First-principles data

## B1 S3 Tb1 (#33)
r2SCAN meta-GGA results
remark: 4f moments left out
magnetic moment: 0.0 μB per atom

## Al1 O2 Tl1 (#155)
r2SCAN meta-GGA results
magnetic moment: 0.0 μB per atom

## Ag1 Cs1 Se1 (#129)
HSE06+D3 results
magnetic moment: 0.0 μB per atom

## Li1 Po1 (#225)
r2SCAN+rVV10 results
magnetic moment: 0.0 μB per atom

## Cl4 Cu1 Sc1 (#63)
r2SCAN+D4 results
magnetic moment: 0.0 μB per atom

## Ba1 F4 Rb2 (#122)
r2SCAN meta-GGA results
magnetic moment: 0.0 μB per atom

## Cu1 P3 Zn4 (#8)
r2SCAN meta-GGA results
magnetic moment: 0.0 μB per atom

## As1 V1 Zr1 (#139)
GGA-PBEsol results
magnetic moment: 0.0 μB per atom

## K16 O12 Si7 (#218)
r2SCAN meta-GGA results
magnetic moment: 0.0 μB per atom

## LiBaSn2 (Cmcm)
r2SCAN meta-GGA results
magnetic moment: 0.0 μB per atom

## Be2 Ir3 Si1 (#164)
GGA-PBEsol results
magnetic moment: 0.0 μB per atom

## Ga2 Pb1 S4 (#79)
r2SCAN+rVV10 results
magnetic moment: 0.0 μB per atom

## O4 Se3 Sm4 (#38)
r2SCAN meta-GGA results
remark: 4f moments left out
magnetic moment: 0.0 μB per atom

## Ag3 O1 Ti3 (#123)
r2SCAN meta-GGA results
magnetic moment: 0.0 μB per atom

## Cd2Pt3O8 (P63mc)
r2SCAN meta-GGA results
magnetic moment: 0.0 μB per atom

## Ge1 Hg1 Se3 (#20)
r2SCAN+rVV10 results
magnetic moment: 0.0 μB per atom

## silver aluminum telluride (AgAlTe2) (#26)
GGA-PBE results
magnetic moment: 0.0 μB per atom

## tin sesquioxide (Sn2O3) (#31)
r2SCAN+rVV10 results
magnetic moment: 0.0 μB per atom

## Hf2 In1 Nb1 (#123)
r2SCAN+rVV10 results
magnetic moment: 0.0 μB per atom

## Cu2 Li1 P1 (#225)
r2SCAN meta-GGA results
magnetic moment: 0.0 μB per atom

## Hg3 Ru1 (#221)
r2SCAN meta-GGA results
remark: the magnetic order is undecided
magnetic moment: 0.0 μB per atom

## CaTe3 (Cmcm)
r2SCAN+rVV10 results
magnetic moment: 0.0 μB per atom

## lanthanum oxysulfate (La2O2(SO4)) (#15)
r2SCAN meta-GGA results
magnetic moment: 0.0 μB per atom

## ErAlWO6 (P312)
r2SCAN meta-GGA results
remark: 4f moments left out
magnetic moment: 0.0 μB per atom